compound & space group & system & functional & remark & result \\
\hline
gaseous LuH & - & name: lutetium monohydride & G0W0@ωB97X-D3(BJ)//ωB97X-D3(BJ) & not checked against measurements & IE of occupied level 1, numbered from the top with degenerate levels merged 6.6 eV; IE of occupied level 2, numbered from the top with degenerate levels merged 10.2 eV; IE of occupied level 3, numbered from the top with degenerate levels merged 17.1 eV; IE of occupied level 4, numbered from the top with degenerate levels merged 17.4 eV; IE of occupied level 5, numbered from the top with degenerate levels merged 37.1 eV \\
bare β-Si3N4(0001) & - & surface N atom (bonded to 3 Si; 0.4 Å below the adsorbate-free surface's top heavy atom) beside reacted CHF3 (split into CHF (on N) and 2 × F (on Si)), coverage 0.67 per nm² & r2SCAN ΔSCF on r2SCAN+rVV10 geometries & its lab check passed, but had no case like this; the surface is metastable, as it has a lower form; other products may be lower & E$_{B}$(N 1s) (adsorbate-free surface E$_{vac}$ = 0, calibrated to one experimental line) 403.37 eV; ΔBE(N 1s) vs. the substrate peak 0.73 eV; N 1s BE shift from the substrate line (initial-state part only) 1.10 eV; final-state contribution to the N 1s core-level shift relative to the substrate peak -0.37 eV \\
Hf-N bond-breaking reaction in wet etching of an oxidized hafnium nitride surface (modeled as the cluster HfF$_{3}$-NH$_{2}$) by aqueous HCl & - & 3 extra explicit H2O, [preassociated etchant] = 1 M, via initial coordination of the entering group to the metal & B3LYP-D4/C-PCM & this method missed its lab check; the metal has fewer neighbors than in many solids, so may react far more easily than its film; the metal may hold too few waters; ωB97M-V's barriers on metals are below measured ones & ΔG(lower → upper point) at T = 25 °C using the barrier-determining pair from ωB97M-V 51.4 kJ/mol \\
aqueous-phase reaction between NH$_{2}$OH and GeH$_{4}$ forming GeH$_{3}$(ONH$_{2}$) and H$_{2}$ & - & pure water as a continuum only, non-dissociated solutes at 1 mol/L & ωB97M-V/C-PCM//B3LYP-D4 & checked against only a few measurements & reaction free energy at 25 °C 8.1 kJ/mol \\
W & Im-3m & randomly placed Ga atoms on W sites, 12.0 per 100 lattice sites & r2SCAN on PBEsol geometries & - & approximate relative contribution of tungsten to the PDOS at E$_{F}$ 96 %; approximate relative contribution of gallium to the PDOS at E$_{F}$ 4 % \\
gas-phase ligand-exchange reaction SiBr$_{4}$ + BCl$_{3}$ → SiBr$_{3}$Cl + BBrCl$_{2}$ & - & - & CCSD(T)//ωB97X-D3(BJ) & not checked against measurements & Δ$_{r}$H(298 K) 4.3 kJ/mol \\
a shorted capacitor of wurtzite Zn0.67Mg0.33O (0001) between Re(0001) electrodes & - & 8 cation planes thick, ordered alloy with zigzag chains of the rarer cation, hcp Re strained to fit the film, single domain, at the interface that the polarization points away from & r2SCAN+rVV10 & not checked against measurements; an interface reacted & interface distance d from the film's terminal cations to the electrode's first atomic layer 2.57 Å; electrode rumpling (first atomic layer) 0.14 Å; Bader charge per unit area of the electrode half nearer the interface 6.03 e/nm²; average Bader charge per O atom in the film's outermost O layer -1.24 e; maximum protrusion of film oxygen beyond the film's outermost cations 1.33 Å \\
7-cation-layer free-standing (0001) slab of hexagonal wurtzite GaN (P63mc) & - & 2 × 2, OH⁻ and H⁺ adsorbed on the positive and negative faces respectively, 3 of each per cell, 1 Sc for Ga per 35 Å² cell in the outermost cation layer on the positive side & LDA on r2SCAN+rVV10 geometries & the same calculation in r2SCAN+rVV10 missed its lab check & scandium segregation energy relative to the mid-slab position, negative values favorable -1.884 eV per Sc \\
HfO$_{2}$($\bar{1}$11) (monoclinic, clean surface) & - & ordered monolayer of the carboxylic acid C7H5F9O2 (R-COOH → RCOO* + H*, R = 1H,1H,2H,2H-perfluorohexyl, H* on a surface anion), surface density 2.29 molecules per nm², 1 in each cell & r2SCAN+rVV10 on rev-vdW-DF2 geometries & not checked against measurements & grafting energy per molecule from the vapour onto the ungrafted surface (favourable when negative) -3.35 eV \\
wurtzite GaN & P6$_{3}$mc & Ca–Mg defect pair (Ca$_{Ga}$–Mg$_{Ga}$), charge -1, spin 1/2, about Cs symmetry, nucleus: Ga with 4 N at 1.93 to 1.95 Å, 4.65 Å from the atom with the most spin, mean of 2 alike & PBEsol on HSE06 geometries & - & nuclear quadrupole coupling constant (NQCC) of gallium-69 -2.79 MHz; local spin population from Voronoi analysis 0.003 electrons \\
As$_{2}$GaIn & - & gallium recoil atom, [-0.61 -1 0.69] kick in CuAu-ordered zinc blende, 144-atom cell, T = 0 K, struck atom bonded to 4 As, 12° from the nearest bond, line passing 0.5 Å from the As atom 2.4 Å ahead & r2SCAN molecular dynamics & not checked against measurements & displacement threshold energy E$_{d}$ for creating a stable defect of any kind 15.0 eV; threshold displacement energy for Frenkel pair formation (not necessarily involving the struck atom) 15.0 eV \\
SiH$_{2}$CH$_{3}$ on (131)-oriented C54 TiSi$_{2}$ with a mixed Si/Ti terminating layer (crystal axes chosen so that a < b < c) & - & - & optB88-vdW//rev-vdW-DF2 & the same calculation in rev-vdW-DF2 missed its lab check & formation energy w.r.t. CH$_{4}$(g) + SiH$_{4}$(g) + H$_{2}$(g) -1.17 eV \\
the reaction NiCl2* → NiCl* + Cl* on Ni-terminated δ-Ni2Si(100) (axes b < a < c) precovered with 5.7 Cl per nm² & - & 1.05 nm² cell & optB88-vdW//rev-vdW-DF2 & this method puts whole depositions too far uphill; an adsorbed state may be short-lived; it may split as it lands & reaction energy E$_{rxn}$, non-interacting separate adsorbates -0.11 eV \\
α-cristobalite SiO$_{2}$(101) surface with 4.9 single silanol groups per nm² & - & band of the bend of OH bonded to Si (mixed with the Si-O stretch of OH bonded to Si; motion of the slab's own bonds; the higher in wavenumber of 2 such; one mode per cell) at the reacting site before the step O-MoCl4* + BEt3 → O-MoEtCl3* + BEt2Cl (earlier: MoCl5 binds at O-H and loses Cl as HCl), lateral cell size 1.6 nm² & DFT (PBEsol) & not checked against measurements & IR intensity per cell from the dynamic dipole normal to the surface 16 km/mol \\
Ga$_{2}$O$_{3}$ (amorphous) & - & Ga atom (with a share of the trapped electrons; neighbours O at 1.90, 1.90 and 1.94 Å; H at 2.13 Å; nearest metal Ga at 2.41 Å; 1.68 Å from the defect) at an O vacancy holding one H (charge -1; as H on metal; the missing O was bonded to 3 Ga; nearest metals Ga at 1.7 Å, Ga at 1.7 Å, Ga at 2.0 Å, Ga at 3.3 Å and Ga at 3.3 Å) & HSE06 on r2SCAN geometries & such values missed their lab check; a learned potential made the glass; metals trap two of the electrons & ⁷¹Ga quadrupole coupling constant (C_Q) -23.5 MHz; electric field gradient asymmetry parameter 0.55 \\
a-Ga-Zn-O (cation ratio Ga:Zn = 1:5) & - & Ga atom (bonded to 4 O; 3.62 Å from the defect) at an O vacancy (charge +2; the missing O was bonded to 2 Ga and 1 Zn; nearest metals Ga at 1.9 Å, Zn at 2.2 Å, Zn at 3.3 Å, Zn at 3.5 Å and Zn at 3.5 Å) & HSE06 on r2SCAN geometries & such values missed their lab check; a learned potential made the glass; includes a lasting rearrangement of the glass & ⁷¹Ga quadrupole coupling constant (C_Q) 19.3 MHz \\
gas-phase ligand-exchange reaction SiF$_{4}$ + SiH$_{2}$Cl$_{2}$ → SiHF$_{3}$ + SiHCl$_{2}$F & - & - & ωB97M-V//ωB97X-D3(BJ) & - & κ$_{Eck}$ at 100 °C for the highest-lying TS 1; κ$_{Eck}$ at 200 °C for the highest-lying TS 1; κ$_{Eck}$ at 300 °C for the highest-lying TS 1; κ$_{Eck}$ at 400 °C for the highest-lying TS 1 \\
cubic AlGa$_{3}$P$_{4}$ & P$\bar{4}$3m & Al-site Au, chemically ordered alloy, growth conditions giving the lowest formation energy, Δμ(Au) = 0 eV, Δμ(Al) = -1.18 eV with respect to elemental Au and Al & r2SCAN with HSE06 band edges & not checked against measurements & E$_{form}$ at the VBM (q = +2) 1.92 eV; E$_{form}$ at the VBM (q = +1) 1.54 eV; E$_{form}$ at the VBM (q = 0) 1.85 eV; E$_{form}$ at the VBM (q = -1) 2.71 eV; E$_{form}$ at the VBM (q = -2) 3.94 eV; defect formation energy at mid-gap 1.57 eV \\
orthorhombic RhSi & Pnma & V_Rh–Ar complex, Ar surrounded by 3 Rh and 5 Si, with matrix Si pushed off the regular sites & RPBE on rescaled r2SCAN geometries & not checked against measurements; the small cell strains the interstitial, raising its energy & binding energy E$_{b}$ between the vacancy and the Ar interstitial (zero-point vibrations omitted, positive if binding is favourable) 3.48 eV; vacancy trap binding energy for the argon interstitial (attraction positive, r2SCAN ZPVE included) 3.48 eV \\
cubic AlSc & Pm$\bar{3}$m & self-supporting film (orientation (110), thickness 2.39 nm), at 300 K, for charge transport in the [1$\bar{1}$0] direction in a slab of 10 atomic planes & r2SCAN meta-GGA & not checked against measurements & ballistic conductance per width G/W at -0.2 eV relative to the Fermi level 11.9 G₀/nm; ballistic conductance per width G/W at -0.1 eV relative to the Fermi level 11.4 G₀/nm; ballistic conductance per width G/W at +0.1 eV relative to the Fermi level 11.9 G₀/nm; ballistic conductance per width G/W at +0.2 eV relative to the Fermi level 12.5 G₀/nm \\
a-In-Ga-O (cation ratio In:Ga = 1:2) & - & O atom (bonded to 3 Ga; 2.44 Å from the defect) at an O vacancy with two H 3.5 and 4.1 Å away (charge 0; as two H on metals; the missing O was bonded to 1 In and 2 Ga; the metals nearest to the vacant site are Ga at 2.0 Å, In at 2.0 Å, Ga at 2.3 Å, In at 3.0 Å and In at 3.5 Å) & r2SCAN meta-GGA & such values missed their lab check; a learned potential made the glass & electric quadrupole coupling constant C_Q of the O-17 nucleus 3.99 MHz; electric field gradient asymmetry parameter 0.63 \\
otherwise clean GaAs(110) at ε$_{∥}$ = +1.5% & - & reaction H* + H* → H2(g) (recombinative desorption) at two bonded surface atoms (Ga-H and As-H), 1.39 nm² slab cell & transition-state theory on rev-vdW-DF2//r2SCAN+rVV10 & r2SCAN+rVV10 missed its lab check on barriers; a higher saddle may lie on the way & log10 of the rate constant in s⁻¹ at 400 °C 3.9; log10 of the rate constant in s⁻¹ at 550 °C 5.6; log10 of the rate constant in s⁻¹ at 700 °C 6.8 \\
4H-SiC(000-1), with one H on each top C atom, after replacing 12.2 H per nm² by I & - & 0.98 nm² cell & HSE06//r2SCAN+rVV10 & a rebuilt layer, which a real surface needn't reach; on the hexagonally stacked one of this polytype's two terraces; r2SCAN+rVV10 missed its lab check on level shifts & vacuum level shift relative to the unmodified surface, referenced to the electrostatic potential deep in the slab 1.94 eV \\
NbCl$_{5}$ + PH$_{3}$ → Nb(PH$_{2}$)Cl$_{4}$ + HCl (gas-phase protonolysis) & - & - & ωB97X-D3(BJ) & - & entropy of reaction at 298 K and 1 bar 4.6 J/(mol K); change in zero-point energy on reaction -0.7 kJ/mol \\